DFT results

[linear response in PBEsol, with spin-orbit coupling] Ta2Te2S (No. 11): electron-phonon coupling constant λ including spin-orbit coupling = 0.53
[linear response in PBEsol, with spin-orbit coupling] Zr6ReBi2 (No. 189): electron-phonon coupling constant λ including spin-orbit coupling = 0.88